First-principles data

Calculations on the etch step (*O)(*Si)(*SiH)SiF + HF(g) + H2O(g) → (*Si)(*SiH)SiF2···*OH + H2O(g) (HF adding across the Si-O back bond, with H2O as the proton's relay; O inserted in one of its back bonds) on Si(100)-(2×1), with one H on each dimer atom (1.18 nm² cell) with HSE06-D3(BJ)//r2SCAN+rVV10 with a ωB97M-V cluster correction (remark: not checked against measurements) yield an E_coads (both molecules before reaction, negative when bound) of -0.83 eV, a net energy change from isolated reactants to isolated products of 0.46 eV and an energy of the adsorbed products relative to the separated reactants of -0.25 eV.

Calculations on the reaction O-H* + SiMe3(NMe2) + MeNH2 → O-SiMe3* + HNMe2 + MeNH2 (first ligand exchange) on α-cristobalite SiO₂(101) with single silanols (one OH per surface Si) at 4.9 per nm² (1.63 nm² cell) with RPBE//r2SCAN+rVV10 (remark: not checked against measurements) yield a pre-reaction co-adsorption energy of both molecules, negative for binding of -0.24 eV, an E(separated products) − E(separated reactants) of -0.63 eV, a reaction energy at the most stable site found, from separated reactants to separated products of -0.68 eV, a reaction energy ΔE, separated reactants → adsorbed products (before desorption) of -0.38 eV and a desorption energy E_des of both volatile products of -0.25 eV.